the reactant complex of the gas-phase ligand exchange InF3 + Ga(CH3)3 → In(CH3)F2 + Ga(CH3)2F, singlet by ωB97X-D3(BJ) → Ga–F distance (bond formed in the reaction) 5.09 Å, Mayer bond order of the Ga–F bond formed in the reaction 0.00
C54 TiSi2(001)/bilayer-graphene coincidence interface with Co at a substitutional Si site, substituting for Si 2.0 Å from the interface plane, one solute atom per 0.59 nm², matched at 1:4 surface cells, rotated by 0.1°, graphene strained by -2.8% and -3.4%, with a the shortest axis and c the longest by r2SCAN+rVV10 (remark: not checked against measurements; an idealized interface, with no sites tried inside the graphene) → solute segregation energy, referenced to a substitutional site in bulk TiSi2 (negative values favour segregation) -2.17 eV
HfO2 in the polar orthorhombic Pca2_1 structure with Ca replacing 3.12% of the cations and O vacancies on 1.56% (compensating) and 3.12% (uncompensated) of the O sites, mechanically free, single Hf31CaO61 SQS, monodomain, long axis as 1, polarization as 3, sign of P taken from the fluorite reference by r²SCAN (remark: not checked against measurements) → C44 89 GPa, C55 82 GPa, C66 120 GPa
regular Si-O bond near the interface of amorphous SiO2 on β-Ga2O3(-201), 1.7 Å into the amorphous SiO2 from interface 1, total charge 0, reaction: Si-O + H2 → Si-H + H-O by HISS + transition-state theory with a kT/h prefactor (remark: one path at one site in one model; the bonds that change differ from those named; an end point may not be fully relaxed; more than one step, with one saddle converged; the reactants have a lower arrangement; not checked against measurements) → log10 of the ZPE-corrected forward rate constant in s⁻¹ at 125 °C -2.3, log10 of the ZPE-corrected forward rate constant in s⁻¹ at 400 °C 4.1
baddeleyite (ZrO2), Ga_Zr–V_O complex, charge 0, spin 1/2, on the O site with 3 Zr at a mean 2.09 Å, about C1 symmetry, nucleus: O with 4 Zr at 2.11 to 2.28 Å, 4.97 Å from the atom with the most spin by HSE (remark: this charge is never the stable one) → smallest-magnitude principal value of the ¹⁷O hyperfine tensor -5.19 MHz, principal component of A(¹⁷O) with the second-largest magnitude -5.31 MHz, ¹⁷O A-tensor eigenvalue of largest magnitude -8.38 MHz, core spin-polarisation contribution to A_iso(¹⁷O) 0.52 MHz
a-In–Ga–Zn–O with cation ratio In:Ga:Zn = 5:1:6, O atom (neighbours Zn at 1.96 Å (which has 4 O), Zn at 1.96 Å (4 O), Zn at 1.98 Å (3 O), In at 2.16 Å (6 O); 3.08 Å from the defect) at an O vacancy with one H 4.0 Å away (charge 0; as H on metal; the missing O was bonded to 4 Zn; the metals nearest to the vacant site are Zn at 1.7 Å, Zn at 1.9 Å, Zn at 2.0 Å, In at 2.5 Å and Zn at 3.2 Å) by LAK on r2SCAN geometries (remark: not checked against measurements; a learned potential made the glass; it may ionize in a larger cell; this form is never the stable one in HSE06) → oxygen-17 isotropic hyperfine coupling (HFC) -37.7 MHz, smallest-magnitude principal value of the ¹⁷O hyperfine tensor -30.3 MHz, principal value of A(¹⁷O) with the second-largest magnitude -30.4 MHz, ¹⁷O hyperfine tensor eigenvalue of greatest magnitude -52.5 MHz
clean Si0.25Ge0.75(001) (2 × 1), band of the twist of SiH2 bonded to C and Si (mixed with the bend of SiH bonded to two Ge and Si; rock of CH3 bonded to Si; one mode per cell) at the reacting site after the step SiH3CH3(g) → SiH2CH3* + H* (at the two atoms of one dimer (bare Si and bare Si)), lateral cell size 2.5 nm² by GGA-PBEsol (remark: not checked against measurements; the product may have lower forms) → surface-normal component of the infrared intensity per cell 0.0 km/mol
elementary step CCCC(C)O* → CCCCC* + O* on the Al/Cu-terminated η2-CuAl(001) surface, with cell axes ordered b < c < a by harmonic transition-state theory on optB88-vdW//rev-vdW-DF2 (remark: the same calculation in rev-vdW-DF2 missed its lab check on barriers; the surface itself rearranges) → log10 kf(200 °C) in s⁻¹ 1.6, log10 kf(300 °C) in s⁻¹ 3.7, log10 kf(400 °C) in s⁻¹ 5.2, log10 of the reverse rate constant in s⁻¹ at 300 °C, per site at unit coverages -6.0
Cl adsorbed on clean Pd(100), coverage 0.8 nm⁻², reaction HCl(g) → Cl(surface) + 1/2 H2(g), lateral cell area of 1.21 nm² by r2SCAN+rVV10 (remark: this method missed its lab check; its electronic state is in doubt; r2SCAN+rVV10's magnetism here may be an artefact) → coverage-averaged reaction energy, 0 → this coverage -1.45 eV
near-interfacial O vacancy in the Al2O3/InAs(001) heterostructure (In-terminated substrate), 4.5 Å into the amorphous Al2O3 from interface 2, the lower cation-terminated (001) face of InAs against Al2O3, at a site bonded to 3 Al by r²SCAN (remark: one site in one model; one charge is only metastable; the same calculation in HSE06 missed its lab check) → ε(+1/0) − E_VBM, InAs 0.18 eV
WC (P-6m2), WC-type, (10-10)[0001] shear, other stress components relaxed by r²SCAN → Cauchy shear stress at 1.4% shear strain 4.44 GPa, Cauchy shear stress at 3.5% shear strain 11.0 GPa, Cauchy shear stress at 7% shear strain 21.2 GPa, Cauchy shear stress at 10.5% shear strain 29.6 GPa, Cauchy shear stress at 12.2% shear strain 32.5 GPa, Cauchy shear stress at 14% shear strain 34.1 GPa
gas-phase abstraction Sc(Me-amd)Cp2 + CH3 → Sc(CH3NC(CH3)NCH2)Cp2 + CH4, Me-amd: N,N'-dimethylacetamidinate by transition-state theory with Eckart tunneling on PBE0-D3(BJ)//ωB97X-D3(BJ) (remark: not checked against measurements) → log10 of the high-pressure-limit rate constant (cm³ molecule⁻¹ s⁻¹) at 100 °C -15.6, log10 of the high-pressure-limit rate constant (cm³ molecule⁻¹ s⁻¹) at 200 °C -15.3, log10 of the high-pressure-limit rate constant (cm³ molecule⁻¹ s⁻¹) at 300 °C -15.1, log10 of the high-pressure-limit rate constant (cm³ molecule⁻¹ s⁻¹) at 400 °C -14.9
polar orthorhombic HfO2 (Pca21), Ta_Hf–Y_Hf complex, charge -1, spin 1/2, about C1 symmetry, nucleus: O with 3 Hf at 2.13 to 2.25 Å and 1 Ta at 2.14 Å, 2.14 Å from the atom with the most spin by PBEsol on HSE06 geometries (remark: the electron may be partly the host's own) → ¹⁷O Fermi contact term 1.70 MHz, anisotropic ¹⁷O hyperfine coupling constant b (A∥ = a + 2b) -3.21 MHz, site spin magnetisation (Voronoi-cell integration) 0.039 electrons
2H-AlN, Ge_Al–Ti_Al complex, charge -2, atom: Ti with 4 N at 1.89 to 2.33 Å and 1 Ge at 2.40 Å, part of the defect by HSE06 ΔSCF on r2SCAN geometries (remark: such values missed their lab check, which had only other elements) → Ti 2p BE shift referenced to the titanium-on-aluminum defect with charge +1 -5.22 eV
sphalerite-structure ZnO:Co (4.17 at.% of cations), 0 GPa, Zn46Co2O48 quasirandom supercell, single configuration by GGA-PBEsol (remark: not checked against measurements) → a lattice parameter 4.546 Å
amorphous oxide of In and Zn in the atomic ratio 5:1, O atom (bonded to 2 In and 1 Zn; 3.97 Å from the defect) at interstitial H (charge -1; as H on metal; nearest metals In at 1.8 Å, In at 1.9 Å, In at 2.1 Å, Zn at 3.1 Å and In at 3.4 Å) by HSE06 on r2SCAN geometries (remark: such values missed their lab check; a learned potential made the glass; the structure isn't a minimum in HSE06; usually not the lowest form at this charge) → ¹⁷O C_Q 5.39 MHz